First-principles data

With HSE06, we obtain for Va_La⁰ (next to 6 Ag and 1 Pd) in orthorhombic La₄PdAg₃ (Pmm2, orthorhombic) (32-atom cell, chemical potentials of the pure elements) (remark: doubtful: it includes the strain energy of another functional's geometry) a formation energy of 2.1 eV.